At the BLYP level, Ag3Cu3Pt2 (Fmmm) shows a heat of formation of -0.01 eV/atom.

According to HISS, Hg2MgMnTe4 (P-4m2) (remark: not the ground state) has a wavenumber of the lowest-lying optical phonon at the Brillouin zone centre (negative if imaginary) of 25.13 cm⁻¹.

At the hybrid DFT (HSE06) level, PtY3Zn2 (P4/mmm) shows a V/N of 22.3 Å³/atom.

According to DFT (PBEsol), orthorhombic iron diselenide (remark: without LO-TO splitting) has a top zone-centre optical mode of 327 cm⁻¹.

At the DFT (r2SCAN) level, BaPdTe2 (I-4m2) (remark: without LO-TO splitting) shows a top zone-centre optical mode of 170 cm⁻¹.

At the DD-r²SCANH level, Br3F (Cmc21) (at 6 gigapascals) shows a calculated direct gap Eg,dir of 3.093 eV.

At the DFT-LDA level, manganese monotelluride (P63/mmc) (remark: not the ground state) shows a magnetic moment of 1.70 μB/atom.

According to MACE-MPA-0 (machine-learned potential), GaNTi6 (R-3) has a V/N of 15.3 Å³/atom.